## BiSb3Se2Te4, free-standing 2D crystal
GGA-PBE results
lattice constant a: 4.255 Å
lattice constant b: 7.383 Å
mean distance to the nearest neighbour: 3.002 Å
height between the outermost atoms: 7.170 Å
mean distance from Sb to its 6 nearest neighbours: 3.027 Å